Q: What does HSE give for Zr2NiAl8 (space group P4/mmm)?
A: The DOS near E_F (about ±0.4 eV) is 0.310 states/eV per atom, the Voigt–Reuss–Hill shear modulus is 68.98 GPa, the E_Hill is 172.1 GPa, the elastic stiffness c11 is 223.3 GPa, the elastic stiffness c12 is 44.40 GPa and the elastic stiffness c13 is 72.80 GPa.

Q: What does GGA-PBEsol give for BaSr7Pb16 (space group Pm)?
A: The DOS near E_F (about ±0.4 eV) is 0.451 states/eV per atom.

Q: What does HSE give for ZrPb2 (space group P21/m)?
A: The DOS near E_F (about ±0.4 eV) is 0.323 states/eV per atom.

Q: What does DFT-LDA give for Cu2HgSnS2TeSe (space group Cm)?
A: The DOS near E_F (about ±0.4 eV) is 0.164 states/eV per atom.